Computed values

| Formula | Space group | Theory | Result |
|---|---|---|---|
| Na4FeAl3O8 | P1 | r²SCAN+U | electron mass (at 3° from [1−10]) 37 m_e |
| GaIn₂Au₄Ba | R3̄m | DFT-r2SCAN | states at the Fermi level 0.32 per eV per atom |
| Al₂Pt₃Rh | Pmc2₁ | DFT-r2SCAN | shear modulus 75.1 GPa; Young's modulus 203 GPa; Poisson ratio 0.35; density 14.4 g/cm³; hydrostatic bulk modulus 226 GPa; universal anisotropy index 0.08 |
| La2AcPuO8 | P2/m | r²SCAN+U | energy above hull 72 meV/atom; density 7.97 g/cm³ |
| NaCe₂P₃O₁₂ | Cc | DFT-r2SCAN | mean Bader charge (Na) 0.92 e; mean Bader charge (Ce) 2.55 e; mean Bader charge (P) 3.87 e; mean Bader charge (O) -1.47 e |
| Mn2ZrWO8 | Cmmm | r²SCAN+U | nearest neighbours (W–O) 1.90 Å; nearest neighbours (Mn–O) 1.93 Å; nearest neighbours (Zr–O) 2.06 Å |
| AgPt₃Ca₄ | R3̄m | DFT-r2SCAN | interband ε2 (0.5 eV) 24; interband ε2 (0.75 eV) 25; interband ε2 (1 eV) 35; interband ε2 (1.25 eV) 34; interband ε2 (1.5 eV) 26; interband ε2 (2 eV) 16 |
| AlNiFrF₆ | Imma | r²SCAN+U | mean Bader basin volume (Fr) 37.9 Å³; mean Bader basin volume (Ni) 8.7 Å³; mean Bader basin volume (Al) 3.0 Å³; mean Bader basin volume (F) 13.4 Å³ |